At the MACE-MPA-0 (machine-learned potential) level, Cu3Ni3Sb2 (Fmmm) (remark: doubtful: the cell and its end members may not have kept one structure) shows an excess enthalpy over a mechanical mixture of Pm-3m Ni3Sb and Pm-3m Cu3Sb of 9.530 meV atom⁻¹.